DFT results

Within DFT (PBEsol), the band of the O-C stretch of CH3 bonded to O (the lower in wavenumber of 2 such; one mode per cell) at the reacting site after the step O-Hf(OMe)3* → O-HfH(OMe)2* + H2C=O (earlier: Hf(OMe)4 monomer binds at O-H and loses OMe as MeOH) on α-cristobalite SiO₂(101) slab bearing 4.9 single silanols (≡Si-OH) per square nanometer of surface (1.6 nm² per periodic cell) (remark: not checked against measurements; another conformer than in r2SCAN+rVV10; the product may have lower forms; rough, from few k-points) is found to have an integrated IR absorption intensity per cell, summed over both in-plane polarisations of 310 km/mol.
Within r²SCAN with HSE06 band edges, Mn on Zn's site in zinc-blende ZnS (F-43m) (remark: a further charge may be stable; this method missed its lab check) is found to have an only stable charge state of 0.00 e.
Within r²SCAN+rVV10, the etch step H2O2(g) → H2O (near the surface, with no covalent bond to it) + O (on a further Si and a further Si), with the surface's Si-Si parted (the first reaction of H2O2 near the Si-Si dimer bond of (*Si)2(*SiH)SiH; biaxially strained by -2%) on H/Si(100)-(2×1) with H-Si-Si-H dimers (A_cell = 1.14 nm²) is found to have a TS bond distance of the O–O bond cleaved in the reaction of 1.76 Å and a lower limit for the imaginary reaction-coordinate frequency of the activated complex of 407 cm⁻¹.
Within r²SCAN on r²SCAN+rVV10 geometries, one H2 molecule in amorphous LaAlO3 (at one cell's lowest site, centred 2.58 Å from the nearest atom of the undisturbed glass, closest contact H to O 2.27 Å) (remark: not checked against measurements; a learned potential made the glass) is found to have an incorporation energy E_inc (free-gas reference, negative means bound) of 0.06 eV.
The recoil ejection of HfF4 from the surface of fluorinated monoclinic HfO2(-111), with 18.3 F per nm², then modified (O replaced by 2 F: 2.3 per nm²) (kick along the outward normal to the group HfF4 as a whole with ligands that it shared with its neighbours, which has 3 Hf-F and 2 F-Hf bonds to the surface and whose Hf lies 1.52 Å below the highest atom, 1.31 nm² cell at 0 K) was studied in HSE06 on r²SCAN geometries (remark: not checked against measurements), where its energy required to fully detach neutral HfF₄ without re-optimisation of either fragment equals 10.35 eV.
Within PW6B95-D3(BJ)//ωB97X-D3(BJ), the gas-phase reaction Sn(CH₃)₂(NH₂)₂ + NH₃ → Sn(CH₃)(NH₂)₃ + CH₄ (remark: the same calculation in ωB97M-V missed its lab check on activation energies) is found to have an activation enthalpy ΔH‡ at 298 K for the singlet pathway from isolated reactants of 155.8 kJ/mol.
4H-SiC:Tl (P63mc, 1.56% of Si sites, [Tl] = 7.6×10²⁰ cm⁻³) (neutral dopant in a periodic supercell, hexagonal site with 4 C neighbors, undoped r2SCAN lattice parameters, 3m site symmetry, without SOC) was studied in HSE06 on r²SCAN geometries (remark: not checked against measurements; another form is close in energy, and other methods may prefer it; the valence band edge is ill-defined), where its energy shift on doping of the lowest component of the split valence band maximum in the majority-spin channel equals -0.238 eV, its spectral weight w of the lowest-lying sublevel of the majority-spin valence-band edge equals 29 %, its doping-induced energy shift of the second-lowest VBM sublevel, majority spin equals 0.100 eV and its spectral weight of the second-lowest-energy component of the split valence band maximum in the majority-spin channel equals 67 %.
Within r²SCAN+rVV10, a Cl atom (bonded to N of the surface) of reacted Cl2 (split into Cl (on Al) and Cl (on N)) on bare AlN(10-10) (coverage 1.08 per nm²) (remark: other products may be lower) is found to have a Cl(adsorbate)-N(surface) bond distance of 1.78 Å and a Δz above the uppermost heavy atom of the adsorbate-free surface of 1.5 Å.
Within PBE0-D3(BJ)/SMD//B3LYP-D4, the H₂O₂-induced oxidation in water of the Si–Ge linkage in a Si(OH)₃–Ge(GeH₃)₃ cluster representing SiGe (microsolvated by 3 additional H2O, etchant at 1 M, multistep oxidative route, not the lowest identified) (remark: this method missed its lab check; ωB97M-V's barriers for Ge and SiGe are far above those from measured etch rates) is found to have an activation free energy at 25 °C (largest rise from the reactants or any earlier minimum) of 87.8 kJ/mol.
the gas-phase ligand exchange BH(CH3)2 + SiH4 → BH2CH3 + SiH3CH3 was studied in PBE0-D3(BJ)//ωB97X-D3(BJ) (remark: not checked against measurements), where its activation enthalpy ΔH‡ at 298 K for the singlet pathway from isolated reactants equals 75.9 kJ/mol.
An O atom (bonded to 4 In; 2.89 Å from the defect) at interstitial H (charge -1; as a hydroxyl; nearest metals Zn at 2.4 Å, Zn at 2.4 Å, In at 2.6 Å, In at 2.7 Å and Ga at 3.1 Å) in non-crystalline In–Ga–Zn oxide with [In]:[Ga]:[Zn] = 5:1:6 was studied in r2SCAN meta-GGA (remark: not checked against measurements; a learned potential made the glass; it may ionize in a larger cell; metals trap two of the electrons, and in HSE06 such forms are almost never as stable as charge +1; without the cell's charged background, about 0.2 eV higher per unit of positive charge; with the core hole its sign may differ), where its O 1s BE shift (initial state only) vs. mean O BE of the defect-free film equals 0.10 eV and its O 1s binding energy shift in the initial-state approximation, relative to the same atom without the defect equals -0.32 eV.
Within rev-vdW-DF2, the band of the O-C stretch of CH bonded to two C and O (mixed with the C-C stretch of CH3 bonded to C; one mode per cell) at the reacting site after the step O-AlMe(OiPr)* + H2O → O-Al(OH)(OiPr)* + CH4 (earlier: AlMe2(OiPr) monomer binds at O-H and loses Me as CH4) on amorphous InGaZnO₄ with a surface OH density of 6.9 nm⁻² (1.2 nm² per periodic cell) (remark: such values missed their lab check in r2SCAN+rVV10; one small patch, and a learned potential made the glass; the product may have lower forms) is found to have a harmonic normal-mode frequency of 922 cm⁻¹.